Computed values

According to r2SCAN+rVV10 with HSE06 band edges, single-layer h-BN on a Pb (100) electrode has an electron injection barrier of 2.573 eV and a hole injection barrier of 3.048 eV.